PBEsol on HSE06 geometries gives V_O in θ-Al2O3 in C2/m, monoclinic (charge -1, spin 1/2, on the O site with 3 Al at a mean 1.79 Å, about Cs symmetry, nucleus: Al with 3 O at 1.81 to 1.88 Å and 1 Al at 2.46 Å, 3.04 Å from the atom with the most spin, mean of 2 alike) an aluminum-27 nuclear quadrupole coupling eQV_zz/h of -12.4 MHz and an atomic spin population (Voronoi partitioning) of 0.160 electrons.

transition-state theory on rev-vdW-DF2//r2SCAN+rVV10 predicts that the reaction Mo(NtBu)2(NMe2)2 → Mo(NtBu)2(NMe2)* + NMe2* (Mo(NtBu)2(NMe2)2 = bis(tert-butylimido)bis(dimethylamido)molybdenum) at a full inhibitor layer of aniline (bound by aniline → C6H6N* + ½ H2; 2.6 per nm²) on clean Mo(110) surface (1.54 nm² surface unit cell, gas-phase pressure of 10 Pa) (remark: not checked against measurements; from a constrained structure, not a true saddle; with estimated vibrations) has a log10 of the rate constant from the adsorbed state in s⁻¹ at 250 °C of -23.5.

r2SCAN+rVV10 gives the reaction N-H* + HfCp(NMe2)3 → N-Hf(C5H5)(NMe2)2* + HNMe2 (HfCp(NMe2)3 = (cyclopentadienyl)tris(dimethylamido)hafnium) on amorphous Si3N4 with 4.3 F and 4.3 NH per nm² (1.16 nm² cell) (remark: this method missed its lab check on barriers; crowded by its periodic images; its edge-sharing tetrahedra may be unusually reactive; one patch of a glass that a learned potential made; other bonds change too; the adsorbed molecule has a nearly broken bond; the slab has a lower form) a barrier height measured from the adsorbed state of 0.67 eV.

optB88-vdW//rev-vdW-DF2 gives the elementary step CH2CHCO* + O* → CHCHCO* + OH* on Co(0001) (remark: the same calculation in rev-vdW-DF2 missed its lab check) an activation barrier with respect to the separately adsorbed reactants of 1.14 eV.

transition-state theory on optB88-vdW//r2SCAN+rVV10 predicts that RuO4 adsorbed on a full inhibitor layer of butyl(dimethylamino)dimethylsilane (bound by SiMe2(nBu)(NMe2) + H* → SiC6H15* + C2H7N; 2.1 per nm²) on non-crystalline SiO2 with 4.1 surface OH groups per square nanometer (simulation cell cross-section 1.45 nm²) (remark: not checked against measurements; one patch of a glass that a learned potential made; the slab has a lower form; with estimated vibrations) has an activation energy of non-dissociative desorption at 250 °C (Arrhenius) of 0.57 eV, a lg(k_des/s⁻¹), molecular desorption, T = 150 °C of 8.6, a lg(k_des/s⁻¹), molecular desorption, T = 250 °C of 9.9 and a lg(k_des/s⁻¹), molecular desorption, T = 350 °C of 10.8.

RPBE on r2SCAN+rVV10 geometries gives a shorted MIM capacitor with a wurtzite Al0.67Sc0.33N(0001) dielectric and Al(001) electrodes (8 cation monolayers, chemically ordered with zigzag rows of the minor cation, single-domain state, abrupt contacts to fcc Al strained onto the film) (remark: the same calculation in HSE06 missed its lab check; an electrode reconstructed) an electron Schottky barrier height with polarization pointing away from the interface of 0.48 eV, an n-type SBH (polarization into the interface) of 1.06 eV, a p-type Schottky barrier with polarisation pointing away from the interface of 2.55 eV and a depth of the valence-band maximum below the electrode Fermi level (P toward the interface) of 1.97 eV.

HSE gives a •N≡Ga3 center near the Si3N4 interface with polar GaN surfaces (0.9 Å into the GaN from interface 2, the N face, (000-1), of GaN against Si3N4, total charge 0, reaction: N• + H2 → N-H + H) (remark: one path at one site in one model; the released atom ends up bonded, not free; the start is hardly a minimum; not checked against measurements) a formation energy of the initial state from the neutral dangling bond and gas-phase H2 of 0.81 eV.

scalar-relativistic LDA predicts that a homonuclear pair of neutral helium atoms in isolation (lowest state found, referenced to the free atoms) (remark: the same calculation in r2SCAN missed its lab check on noble gases' repulsion below 80 eV) has a V(r = 0.25 Å) of 88.17 eV, a V(r = 0.3 Å) of 64.95 eV, a V(r = 0.35 Å) of 50.25 eV, a V(r = 0.4 Å) of 39.73 eV, a V(r = 0.45 Å) of 32.06 eV and a V(r = 0.5 Å) of 26.21 eV.

HSE06 on r2SCAN+rVV10 geometries predicts that vacancy-compensated Mg-doped Pca2₁ Hf0.5Zr0.5O2, Mg on 3.12% of cation sites and vacancies on 1.56% of O sites ((111) film, 0% biaxial strain, Zr16Hf15MgO63 SQS cell, homogeneous polarization switching with polar and spacer layers interchanged) has a calculated electronic band gap (at the transition state) of 5.52 eV.

r2SCAN+rVV10 predicts that Sc-doped wurtzite AlN with Sc on 33.3% of cation sites ((0001) film, -3% biaxial strain, one Al32Sc16N48 SQS) has a crystal volume per cation-sublattice site of 22.39 Å³, a ratio of lattice constants c/a of 1.633, a u_avg (wurtzite internal parameter) of 0.3799 and a mean in-plane stress (tensile positive) of -10.1 GPa.

r2SCAN + Boltzmann transport with a constant mean free path predicts that CdMo6S8 in R-3, rhombohedral (after r2SCAN structural relaxation) (remark: not checked against measurements) has a transverse ordinary magnetoresistance Δρ/ρ0 (three-axis mean, B × mean free path = 100 T·nm) of 1.4 %, a transverse ordinary magnetoresistance Δρ/ρ0 (three-axis mean, B × mean free path = 1000 T·nm) of 35 %, an orbital contribution to the longitudinal magnetoresistance at Bλ = 100 T nm, averaged over x, y and z of 0.99 % and an orbital contribution to the longitudinal magnetoresistance at Bλ = 1000 T nm, averaged over x, y and z of 23 %.

ωB97M-V/C-PCM//B3LYP-D4 gives the aqueous oxidation of the Ge-H bond of Ge(SiH3)2F-H (a cluster model of SiGe) by peracetic acid (3 further explicit waters, etchant at 1 mol/L, an alternative to the lowest path found, one-step oxidation) (remark: this method missed its lab check; probably too high, as this functional overestimates saddles with a long O-O bond; ωB97M-V's barriers for Ge and SiGe are far above those from measured etch rates) a Δ‡G at 25 °C (greatest increase from the reactants or any preceding local minimum) of 130.8 kJ/mol.

r²SCAN predicts that a Zn atom (bonded to 3 O; to 4 O without the defect; 2.83 Å from the defect) at interstitial H (charge -1; as a hydroxyl; nearest metals In at 2.5 Å, In at 2.5 Å, In at 2.7 Å, Zn at 2.8 Å and Zn at 2.8 Å) in amorphous phase of InGaZnO4 (3 K/ps quench) (remark: such values missed their lab check; a learned potential made the glass; it may ionize in a larger cell; metals trap two of the electrons, and in HSE06 such forms are almost never as stable as charge +1; includes a lasting rearrangement of the glass) has a ⁶⁷Zn NMR quadrupolar coupling parameter C_Q of 25.2 MHz and an EFG tensor asymmetry of 0.61.

DD-r2SCAN predicts that H_i in Si2N2O in Cmc2_1, orthorhombic (total magnetic moment 0 μB for q = +1 and 1 μB for q = 0) (remark: a lower electronic state was found; one charge is never the lowest (negative U); from an extrapolated curve; such values missed their lab check) has a Franck–Condon relaxation energy in charge state 0 after a vertical transition from charge state +1 of 3.40 eV.

HSE predicts that As on Se's site in Ge4Se3S in P-1 (an ordered alloy, on the 2i site with 3 Ge neighbours at a mean 2.57 Å) has a d_min(As–Ge), q = 0 of 2.51 Å, an off-centre displacement of the As atom at charge 0 of 0.19 Å, a d_min(As–Ge), q = -1 of 2.52 Å and an off-centre displacement of the As atom at charge -1 of 0.15 Å.

r2SCAN+rVV10 predicts that one Ne atom in hydrogenated amorphous Si network (H12Si108) in which 10% of the atoms are H (TS for passage through one cell's bottleneck, a ring of 16 Si, centre 1.38 Å from the closest atom of the undisturbed matrix, closest approach of guest Ne to host H 2.00 Å) (remark: a learned potential made the glass) has a q_Bader(Ne) of -0.06 e, a max. glass-atom displacement of 0.66 Å and a deformation energy of the glass of 0.45 eV.

r²SCAN gives self-trapped holes (a peroxide at charge +2) in amorphous In-Ga-Zn oxide (In:Ga:Zn = 5:1:6) (on atoms within a few Å of an O site at the top of the valence band, originally bonded to Zn at 1.87 Å, Zn at 1.87 Å, Zn at 1.93 Å) (remark: a learned potential made the glass; not checked against measurements, and a related check on crystals missed; one site in one model; the holes would rather be in the valence band) a (2+/0) charge transition level below the CBM of 1.25 eV and a (2+/0) charge transition level above the VBM of -0.28 eV.

PBE0-D3(BJ) on r2SCAN+rVV10 geometries gives the reaction Si-H + HF → Si-F + H2 of one molecule with one Si-H bond in a-SiCN:H with 39 at.% H (modeled as Si36N22C28H54) (one representative 1.49 Å bond, attacked Si coordinated by 1 H and 3 C, leaving H by 1 Si) (remark: the same calculation in r2SCAN+rVV10 missed its lab check on reaction energies; the glass is a bond-switching model) an energy of reaction (referenced to the free gas and pristine glass, with the byproduct desorbed to the gas phase, negative when favorable) of -1.30 eV.

PBEsol (partly with r2SCAN force constants) + T-matrix and Boltzmann transport gives Li_C in zinc-blende SiC (defect charge +3, off-center Li resembling an interstitial next to a vacancy, scattering by free carriers excluded, 1e20 defects per cm³) (remark: the same calculation in r2SCAN missed its lab check on dopants that give free carriers; the defect's scattering is probably a little low; may not be converged in the phonon mesh; from a small supercell, whose images affect the defect strongly) a relative decrease in lattice thermal conductivity κL at 300 K of 60 % and a thermal resistivity increment ΔW (300 K) of 3.1 m K/kW.

r2SCAN+rVV10 gives OH adsorbed on θ-TaN(0001), with a full layer of NH in the places of the next N (coverage 1.12 per nm², reacted: OH2 (with H from the surface, unbound)) (remark: not checked against measurements; an idealized termination; other products may be lower) a reactive adsorption energy from the gas (negative if exothermic) of -2.51 eV.

HSE06 on r2SCAN+rVV10 geometries gives a polar o-phase (Pca21) ZrO2 (001) film with 6 layers of metal ions and vacuum on both sides (polar axis c, with 1 × (O²⁻ added on the positive face and O²⁻ taken off on the negative face) per 27 Å² cell, faces named by its polarization as cut) (remark: not checked against measurements; the film left that phase as it relaxed, and what it became depends on the search) a slab energy in excess of the bulk crystal divided by the total area of both surfaces of 1.462 J/m², an excess energy over the monoclinic bulk crystal (space group P21/c) of 468.7 meV per cation and a vacuum level of the positively polarized surface relative to the negatively polarized surface of -0.26 eV.

binary-encounter-Bethe (BEB) theory on Hartree-Fock orbitals with an ωB97M-V threshold predicts that gaseous TiCp(OH)2 (name: (cyclopentadienyl)dihydroxotitanium) (remark: not checked against measurements; Hartree-Fock's electronic state may differ from DFT's) has a Maxwellian EII rate coefficient at kT_e = 2 eV of 1.1e-15 m³/s, a Maxwellian EII rate coefficient at kT_e = 3 eV of 5.9e-15 m³/s, a Maxwellian EII rate coefficient at kT_e = 5 eV of 2.9e-14 m³/s and a Maxwellian EII rate coefficient at kT_e = 10 eV of 1.3e-13 m³/s.

r2SCAN+rVV10 on r2SCAN geometries predicts that an extra Na atom in densified amorphous SiO2 (charge +1, mean over cells) (remark: not checked against measurements; the glass is a bond-switching model) has an overall barrier to travel 10 Å from the most stable position of 0.96 eV.

PBEsol ΔSCF on r2SCAN+rVV10 geometries gives an O atom (in OH; bonded to H, and to Si and Co of the surface; donating an H bond to O) of reacted H2O2 (split into OH (on Si) and OH (on Co and Si)) on uncovered (111) face of CoSi2 with a terminal silicon–cobalt–silicon trilayer (surface concentration Γ = 0.91 nm⁻²) (remark: not checked against measurements; other products may be lower) an O 1s CLS (ref. O bonded to H and O in gaseous H2O2, work function of the adsorbate-free surface added) of -3.96 eV.